crystal, symmetry, system, functional, remark, result
Au2Ag3, C2/m, "neutral Ag vacancy (site 2 of 2), 30-atom cell", DFT-PBEsol, -, density of states within about 0.4 eV of the Fermi level 0.256 states/eV per atom
Ti8GaC4, C2/m, "Ta substituting for Ti (site 2 of 2), 1 in 16", DFT-r2SCAN, -, density of states within about 0.4 eV of the Fermi level 0.535 states/eV per atom
scheelite-type SrMoO4, I41/a, "Sc substituting for Sr, 1 in 4", DFT-PBEsol, doubtful, net spin moment of the cell 0.415 μB; largest spin moment on one atom 0.105 μB
ordered CsCdBr2.5Cl0.5, "I4/mmm, no. 139", -, DFT-PBEsol, -, volume 32 Å³ per atom